Computed values

Q: What does HSE06+D3(BJ) give for monoclinic Br1 I2 Lu1 [P2₁/m] ((010) in-plane biaxial strain of +0.75%) (remark: without LO-TO splitting)?
A: The ω_max(Γ) is 167 cm^-1.

Q: What does HSE06+D3(BJ) give for rhombohedral Mg1 Te1 [R3̄m] (remark: without LO-TO splitting)?
A: The ω_max(Γ) is 273 cm^-1.

Task: estimate the DFT (r2SCAN) result for orthorhombic Ca3 Ni2 O5 [Immm] (remark: without LO-TO splitting).
Answer: ω_max(Γ) 666 cm^-1

Task: estimate the PET-MAD-S 1.6 (machine-learned potential) result for RbKAu2SeS [Amm2] (remark: without LO-TO splitting).
Answer: ω_max(Γ) 323 cm^-1